[GGA-PBE] HgAlInS2Se2 (space group C2), Sb substituting for Hg, 1 in 5: lattice parameter a = 8.308 Å, b-axis length = 11.13 Å, cell parameter along the c axis = 5.763 Å, ⟨d_NN⟩ (dopant site, 4-fold coordination) = 2.753 Å, relative variation of the volume per atom = 1.929 %
[GGA-PBEsol] trigonal Al3AsSb2 (space group P3m1, no. 156), Te_As (site 1 of 2), 12.5% Te doping: lattice parameter a = 4.269 Å, cell parameter along the c axis = 20.89 Å, ⟨d_NN⟩ (dopant site, 4-fold coordination) = 2.756 Å, relative variation of the volume per atom = 1.345 %
[GGA-PBE] monoclinic Cd3Mn2Te5 (space group Cm, no. 8), As_Te (site 3 of 5), 1 out of 15: lattice parameter a = 7.954 Å, b-axis length = 4.594 Å, cell parameter along the c axis = 18.69 Å, ⟨d_NN⟩ (dopant site, 4-fold coordination) = 2.540 Å, relative variation of the volume per atom = -2.381 %
[DFT-LDA] rhombohedral InAlPAs (space group R3m, no. 160): lattice parameter a = 4.052 Å, cell parameter along the c axis = 19.77 Å
[GGA-PBE] GeSiN2O (space group Cm), Bi substituting for Ge, 16.7% Bi: lattice parameter a = 5.687 Å, b-axis length = 9.317 Å, cell parameter along the c axis = 5.083 Å, ⟨d_NN⟩ (dopant site, 4-fold coordination) = 2.179 Å, relative variation of the volume per atom = 2.797 %
[r²SCAN] InAlO3 (space group R3m), Ge substituting for In, 25% Ge: lattice parameter a = 3.221 Å, cell parameter along the c axis = 17.80 Å, ⟨d_NN⟩ (dopant site, 6-fold coordination) = 1.961 Å, relative variation of the volume per atom = -2.128 %
[GGA-PBEsol] SnO, N_O in a sheet, 1 out of 18: lattice parameter a = 3.794 Å, vertical distance between the top and bottom atoms = 2.401 Å, ⟨d_NN⟩ (dopant site, 4-fold coordination) = 2.188 Å, change in the in-plane area per atom = 0.727 %
[GGA-PBEsol] rhombohedral ScInAl2O6 (space group R3, no. 146): lattice parameter a = 5.120 Å, cell parameter along the c axis = 13.57 Å
[GGA-PBE] CdMnO2 (space group C2/m): lattice parameter a = 5.661 Å, b-axis length = 3.229 Å, cell parameter along the c axis = 5.756 Å
[GGA-PBEsol] tetragonal Fe2PdNi (space group P4/mmm, no. 123), Co_Ni, 12.5% Co doping: lattice parameter a = 3.623 Å, cell parameter along the c axis = 3.659 Å, ⟨d_NN⟩ (dopant site, 12-fold coordination) = 2.566 Å, relative variation of the volume per atom = -0.028 %
[GGA-PBEsol] rhombohedral CdInAlO4 (space group R3m, no. 160): lattice parameter a = 3.321 Å, cell parameter along the c axis = 27.00 Å
[PBE+D3(BJ)] monoclinic In5GaSe4S2 (space group Cm, no. 8): lattice parameter a = 16.58 Å, b-axis length = 3.937 Å, cell parameter along the c axis = 12.20 Å, density ρ = 5.148 g/cm³, average nearest-neighbor distance = 2.550 Å, β angle of the conventional unit cell = 123.9 degrees
[rev-vdW-DF2] monoclinic Sn2SH2 (space group C2/m, no. 12), F_S, 1 out of 6: lattice parameter a = 9.000 Å, b-axis length = 7.518 Å, cell parameter along the c axis = 5.479 Å, ⟨d_NN⟩ (dopant site, 14-fold coordination) = 3.023 Å, relative variation of the volume per atom = -1.958 %
[GGA-PBEsol] HfTaC2 (space group P4/mmm): lattice parameter a = 3.196 Å, cell parameter along the c axis = 4.508 Å, density ρ = 13.83 g/cm³, average nearest-neighbor distance = 2.254 Å, shortest interatomic distance = 2.254 Å; vs experimental value: Ta0.5Hf0.5C (alloy, rock salt, Fm-3m): density = 13.6 g/cm³ (X-ray diffraction)
[r²SCAN] T2-V5B2Si, Nb_V (14-fold site), 10% Nb doping: lattice parameter a = 5.837 Å, cell parameter along the c axis = 10.77 Å, ⟨d_NN⟩ (dopant site, 14-fold coordination) = 2.579 Å, relative variation of the volume per atom = 3.410 %
[r²SCAN] tetragonal ordered CdTe0.5Se0.5 (space group P-4m2, no. 115), Ga_Cd, 1 out of 16: lattice parameter a = 4.494 Å, cell parameter along the c axis = 6.310 Å, ⟨d_NN⟩ (dopant site, 4-fold coordination) = 2.651 Å, relative variation of the volume per atom = -0.257 %